Computed values

harmonic transition-state theory on rev-vdW-DF2 predicts that Nb(CH$_3$)$_3$Cl$_2$* + Si* → Nb(CH$_3$)$_3$Cl* + SiCl* at the Si-terminated (10$\bar{1}$2) facet of NbSi$_2$ with 13.7 Si per nm² already preadsorbed (A = 1.53 nm²) (remark: this method missed its lab check on clean surfaces' barriers; an adsorbed state may be short-lived; a ligand has nearly left the adsorbed molecule; the surface itself rearranges; the layer has a lower arrangement that the search missed; may be too fast, as any rise to the separated fragments isn't counted) has a lg(k$_f$/s⁻¹) at 200 °C, site-normalised, unit coverages of 3.8, a lg(k$_f$/s⁻¹) at 300 °C, site-normalised, unit coverages of 5.3 and a lg(k$_f$/s⁻¹) at 400 °C, site-normalised, unit coverages of 6.3.

harmonic transition-state theory on RPBE//rev-vdW-DF2 predicts that the decomposition of Al(CH$_3$)$_2$Cl* to Al(CH$_3$)Cl* + CH$_3$* on the (111) face of Al$_3$Sc terminated by both aluminum and scandium and carrying 16.4 Al adatoms per square nanometer (A = 1.16 nm²) (remark: the surface itself rearranges; an adsorbed state may be short-lived; the saddle has no imaginary mode on a rigid slab; may be too fast, as any rise to the separated fragments isn't counted) has a decadic logarithm of the forward rate coefficient in s⁻¹ at 200 °C of 6.9, a decadic logarithm of the forward rate coefficient in s⁻¹ at 300 °C of 7.7 and a decadic logarithm of the forward rate coefficient in s⁻¹ at 400 °C of 8.3.

harmonic transition-state theory on r2SCAN+rVV10//rev-vdW-DF2 gives Ir(Me-amd)(CO)$_2$* → Ir(CH$_3$NC(CH$_3$)NCH$_2$)(CO)$_2$* + H* on Ir(111) with 23.6 B nm⁻² preadsorbed (1.61 nm² cell, Me-amd: N,N'-dimethylacetamidinate) (remark: the same calculation in rev-vdW-DF2 missed its lab check on clean surfaces' barriers; the surface itself rearranges; the layer rearranges into a higher form than its reference, and a lower one may exist; the search may have missed a lower arrangement of the layer; the barrier may be too low, as DFT didn't follow the whole path) a decadic logarithm of the forward rate coefficient in s⁻¹ at 200 °C of 2.9, a decadic logarithm of the forward rate coefficient in s⁻¹ at 300 °C of 4.4, a decadic logarithm of the forward rate coefficient in s⁻¹ at 400 °C of 5.6, a common logarithm of the rate constant of the back reaction in s⁻¹ per site, at 300 °C and unit coverages of -15.7 and a log10 of the reaction probability per gas-surface collision at 300 °C of 0.0.

harmonic transition-state theory on rev-vdW-DF2 gives the reaction Co(EtCp)2* → Co(cyclo[C(CHCH3)CHCHCHCH])(EtCp)* + H* on Si-terminated CoSi2(111) precovered with 4.0 CH3 per nm² (A = 1.49 nm²) (remark: this method missed its lab check on clean surfaces' barriers; includes a transfer of charge that depends on the cell, and is probably overstated; may be too fast, as any rise to the separated fragments isn't counted) a decadic logarithm of the forward rate coefficient in s⁻¹ at 200 °C of 3.0, a decadic logarithm of the forward rate coefficient in s⁻¹ at 300 °C of 4.7 and a decadic logarithm of the forward rate coefficient in s⁻¹ at 400 °C of 6.0.

harmonic transition-state theory on optB88-vdW//rev-vdW-DF2 gives the dissociation step *CCN → *CN + *C on the (111) facet of Pt (remark: the same calculation in rev-vdW-DF2 missed its lab check on barriers) a decadic logarithm of the forward rate coefficient in s⁻¹ at 200 °C of -2.5, a decadic logarithm of the forward rate coefficient in s⁻¹ at 300 °C of 0.2, a decadic logarithm of the forward rate coefficient in s⁻¹ at 400 °C of 2.1 and a common logarithm of the rate constant of the back reaction in s⁻¹ per site, at 300 °C and unit coverages of 4.2.

harmonic transition-state theory on rev-vdW-DF2 predicts that the reaction AlH2F* → AlHF* + H* on Al-terminated NiAl(100) (remark: this method missed its lab check on barriers) has a decadic logarithm of the forward rate coefficient in s⁻¹ at 200 °C of 9.5, a decadic logarithm of the forward rate coefficient in s⁻¹ at 300 °C of 10.2, a decadic logarithm of the forward rate coefficient in s⁻¹ at 400 °C of 10.7, a common logarithm of the rate constant of the back reaction in s⁻¹ per site, at 300 °C and unit coverages of 8.6 and a log10 of the reaction probability per gas-surface collision at 300 °C of 0.0.

harmonic transition-state theory on RPBE//rev-vdW-DF2 gives the reaction Si2Cl6* → 2 SiCl3* on Ni/Si-terminated NiSi(111) precovered with 1.9 acac per nm² (1.54 nm² cell, acac: acetylacetonate) (remark: DFT didn't follow the whole path; may be too fast, as any rise to the separated fragments isn't counted; further bonds break past the saddle; the reactant is unbound in this method, so this means little) a decadic logarithm of the forward rate coefficient in s⁻¹ at 200 °C of -17.1, a decadic logarithm of the forward rate coefficient in s⁻¹ at 300 °C of -12.0 and a decadic logarithm of the forward rate coefficient in s⁻¹ at 400 °C of -8.4.

harmonic transition-state theory on rev-vdW-DF2 predicts that the reaction Ru(C2H5)Cp(CO)2* + H* → RuCp(CO)2* + C2H6* on Ru(10-15) precovered with 11.8 H per nm² (A = 1.69 nm²) (remark: this method missed its lab check on clean surfaces' barriers; may be too fast, as any rise to the separated fragments isn't counted) has a lg(k$_f$/s⁻¹) at 200 °C, site-normalised, unit coverages of 0.3, a lg(k$_f$/s⁻¹) at 300 °C, site-normalised, unit coverages of 2.6 and a lg(k$_f$/s⁻¹) at 400 °C, site-normalised, unit coverages of 4.2.

harmonic transition-state theory on optB88-vdW//rev-vdW-DF2 predicts that the reaction AlH3(N(CH3)3)* → AlH3* + N(CH3)3* on Al-terminated θ-CuAl2(001) precovered with 6.2 I per nm² (A = 1.46 nm²) (remark: the same calculation in rev-vdW-DF2 missed its lab check on clean surfaces' barriers; the layer rearranges into a higher form than its reference, and a lower one may exist; the surface itself rearranges; no saddle, and the path may rise further; may be too fast, as any rise to the separated fragments isn't counted) has a decadic logarithm of the forward rate coefficient in s⁻¹ at 200 °C of 4.1, a decadic logarithm of the forward rate coefficient in s⁻¹ at 300 °C of 5.8 and a decadic logarithm of the forward rate coefficient in s⁻¹ at 400 °C of 7.0.

harmonic transition-state theory on rev-vdW-DF2 predicts that the reaction MoO2(acac)2* + O* → MoO2(CH3C(O)CC(CH3)O)(acac)* + OH* on Mo(110) precovered with 9.1 O per nm² (1.75 nm² cell, acac: acetylacetonate) (remark: this method missed its lab check on clean surfaces' barriers; may be too fast, as any rise to the separated fragments isn't counted) has a lg(k$_f$/s⁻¹) at 200 °C, site-normalised, unit coverages of -2.4, a lg(k$_f$/s⁻¹) at 300 °C, site-normalised, unit coverages of 0.3 and a lg(k$_f$/s⁻¹) at 400 °C, site-normalised, unit coverages of 2.2.

harmonic transition-state theory on r2SCAN+rVV10//rev-vdW-DF2 gives the reaction AlH(CH3)2* → Al(CH3)2* + H* on Al-terminated RuAl(100) precovered with 2.5 (EtCp) per nm² (1.61 nm² cell) (remark: the same calculation in rev-vdW-DF2 missed its lab check on clean surfaces' barriers; the layer rearranges into a higher form than its reference, and a lower one may exist; the search may have missed a lower arrangement of the layer) a decadic logarithm of the forward rate coefficient in s⁻¹ at 200 °C of -3.5, a decadic logarithm of the forward rate coefficient in s⁻¹ at 300 °C of -0.6, a decadic logarithm of the forward rate coefficient in s⁻¹ at 400 °C of 1.5 and a log10 of the reactive sticking probability at 300 °C, assuming no blocking by the layer of -7.1.

harmonic transition-state theory on r2SCAN+rVV10//rev-vdW-DF2 gives the elementary step H$_2$* + F* → HF* + H* on HfN(100) with mixed Hf/N termination (remark: the same calculation in rev-vdW-DF2 missed its lab check on barriers; freeing the products takes more than this barrier; only an estimate, as no saddle converged; a reactant or product has no intact minimum) a lg(k$_f$/s⁻¹) at 200 °C, site-normalised, unit coverages of -5.9, a lg(k$_f$/s⁻¹) at 300 °C, site-normalised, unit coverages of -2.9 and a lg(k$_f$/s⁻¹) at 400 °C, site-normalised, unit coverages of -0.8.

harmonic transition-state theory on rev-vdW-DF2 gives the reaction Rh(acac)(cod)* → Rh(cyclo[CH2CH2CHCHCH2CHCHCH])(acac)* + H* on Rh(211) precovered with 1.1 acac per nm² (1.78 nm² cell, acac: acetylacetonate, cod: 1,5-cyclooctadiene) (remark: this method missed its lab check on clean surfaces' barriers; may be too fast, as any rise to the separated fragments isn't counted) a decadic logarithm of the forward rate coefficient in s⁻¹ at 200 °C of 8.8, a decadic logarithm of the forward rate coefficient in s⁻¹ at 300 °C of 9.6, a decadic logarithm of the forward rate coefficient in s⁻¹ at 400 °C of 10.1 and a log10 of the reactive sticking probability at 300 °C, assuming no blocking by the layer of 0.0.

harmonic transition-state theory on rev-vdW-DF2 predicts that the reaction Al(EtCp)(CH3)* → Al(CH3)* + (EtCp)* on Al/Ir-terminated IrAl(110) (remark: this method missed its lab check on barriers; an adsorbate's ring lies on the surface, and has nearly left its metal) has a decadic logarithm of the forward rate coefficient in s⁻¹ at 200 °C of 9.8, a decadic logarithm of the forward rate coefficient in s⁻¹ at 300 °C of 10.3 and a decadic logarithm of the forward rate coefficient in s⁻¹ at 400 °C of 10.7.

harmonic transition-state theory on rev-vdW-DF2 gives the Ti(CH$_2$)Cl$_3$–H bond-breaking step Ti(CH$_3$)Cl$_3$* → Ti(CH$_2$)Cl$_3$* + H* on Si-terminated C54-TiSi$_2$(111) with 17.6 H nm⁻² preadsorbed (A = 1.36 nm²) (remark: this method missed its lab check on clean surfaces' barriers; the surface itself rearranges; the layer rearranges into a higher form than its reference, and a lower one may exist; it may split as it lands; the layer has a lower arrangement that the search missed; the search may have missed a lower arrangement of the layer; may include a further rebuilding of the surface; may be too fast, as any rise to the separated fragments isn't counted) a decadic logarithm of the forward rate coefficient in s⁻¹ at 200 °C of -1.4, a decadic logarithm of the forward rate coefficient in s⁻¹ at 300 °C of 1.1 and a decadic logarithm of the forward rate coefficient in s⁻¹ at 400 °C of 2.9.

harmonic transition-state theory on r2SCAN+rVV10//rev-vdW-DF2 gives the reaction Ta(CH3O)5(NH2)* → Ta(CH3O)5(NH)* + H* on N-terminated ε-TaN(10-11) (remark: the same calculation in rev-vdW-DF2 missed its lab check on barriers) a decadic logarithm of the forward rate coefficient in s⁻¹ at 200 °C of 0.8, a decadic logarithm of the forward rate coefficient in s⁻¹ at 300 °C of 2.9, a decadic logarithm of the forward rate coefficient in s⁻¹ at 400 °C of 4.4 and a common logarithm of the rate constant of the back reaction in s⁻¹ per site, at 300 °C and unit coverages of -14.7.

harmonic transition-state theory on RPBE//rev-vdW-DF2 gives scission of surface-bound CCHCHC into surface-bound CHCHC and a carbon adatom on the Al termination of Ni$_2$Al$_3$(10$\bar{1}$1) a decadic logarithm of the forward rate coefficient in s⁻¹ at 200 °C of -2.8, a decadic logarithm of the forward rate coefficient in s⁻¹ at 300 °C of 0.0, a decadic logarithm of the forward rate coefficient in s⁻¹ at 400 °C of 1.9 and a common logarithm of the rate constant of the back reaction in s⁻¹ per site, at 300 °C and unit coverages of -4.3.

harmonic transition-state theory on RPBE//rev-vdW-DF2 gives the elementary step SiH$_4$* → SiH$_3$* + H* on the Si termination of tetragonal MoSi$_2$(112) at 6.5 nm⁻² Br precoverage (A = 1.24 nm²) (remark: the surface itself rearranges; the layer has a lower arrangement that the search missed; the layer rearranges into a higher form than its reference, and a lower one may exist; the reactant is unbound in this method, so this means little) a decadic logarithm of the forward rate coefficient in s⁻¹ at 200 °C of 0.2, a decadic logarithm of the forward rate coefficient in s⁻¹ at 300 °C of 2.1 and a decadic logarithm of the forward rate coefficient in s⁻¹ at 400 °C of 3.4.

harmonic transition-state theory on RPBE//rev-vdW-DF2 gives the reaction Co(iPr-dad)2* → Co(iPr-dad)* + iPr-dad* on Co/Si-terminated CoSi(100) precovered with 3.8 I per nm² (1.56 nm² cell, iPr-dad: 1,4-diisopropyl-1,4-diazabutadiene) (remark: the barrier may be too high, as the path starts above the reactants' lowest state; the search may have missed a lower arrangement of the layer; a lower path may have been missed; DFT didn't follow the whole path; may be too fast, as any rise to the separated fragments isn't counted; the reactant is unbound in this method, so this means little) a decadic logarithm of the forward rate coefficient in s⁻¹ at 200 °C of -9.8, a decadic logarithm of the forward rate coefficient in s⁻¹ at 300 °C of -5.9 and a decadic logarithm of the forward rate coefficient in s⁻¹ at 400 °C of -3.1.

harmonic transition-state theory on r2SCAN+rVV10//rev-vdW-DF2 predicts that the reaction Ti(CH3)2Cp2* + H* → Ti(CH3)Cp2* + CH4* on N/Ti-terminated TiN(100) (remark: the same calculation in rev-vdW-DF2 missed its lab check on barriers) has a lg(k$_f$/s⁻¹) at 200 °C, site-normalised, unit coverages of 3.2, a lg(k$_f$/s⁻¹) at 300 °C, site-normalised, unit coverages of 4.9, a lg(k$_f$/s⁻¹) at 400 °C, site-normalised, unit coverages of 6.0 and a common logarithm of the rate constant of the back reaction in s⁻¹ per site, at 300 °C and unit coverages of -8.5.

harmonic transition-state theory on RPBE//rev-vdW-DF2 predicts that the elementary step Mo(CO)6* + * → Mo(CO)5* + CO* on Si-terminated Mo5Si3(110) (remark: the reactant is unbound in this method, so this means little) has a decadic logarithm of the forward rate coefficient in s⁻¹ at 200 °C of -3.5, a decadic logarithm of the forward rate coefficient in s⁻¹ at 300 °C of -0.8 and a decadic logarithm of the forward rate coefficient in s⁻¹ at 400 °C of 1.0.

harmonic transition-state theory on RPBE//rev-vdW-DF2 gives the reaction AlCpI2* → AlI2* + (Cp)* on Al-terminated D023-ZrAl3(110) a decadic logarithm of the forward rate coefficient in s⁻¹ at 200 °C of 8.2, a decadic logarithm of the forward rate coefficient in s⁻¹ at 300 °C of 9.0, a decadic logarithm of the forward rate coefficient in s⁻¹ at 400 °C of 9.5, a common logarithm of the rate constant of the back reaction in s⁻¹ per site, at 300 °C and unit coverages of 5.6 and a log10 of the reaction probability per gas-surface collision at 300 °C of -0.2.

harmonic transition-state theory on r2SCAN+rVV10//rev-vdW-DF2 gives the ligand dissociation step CpAl(N(CH$_3$)$_2$) → Al(N(CH$_3$)$_2$) + Cp on CoAl(110) (Al/Co-terminated, all species adsorbed) (remark: the same calculation in rev-vdW-DF2 missed its lab check on barriers; an adsorbate's ring lies on the surface, and has nearly left its metal; the slab's lower magnetic state isn't used) a decadic logarithm of the forward rate coefficient in s⁻¹ at 200 °C of 7.7, a decadic logarithm of the forward rate coefficient in s⁻¹ at 300 °C of 8.8 and a decadic logarithm of the forward rate coefficient in s⁻¹ at 400 °C of 9.5.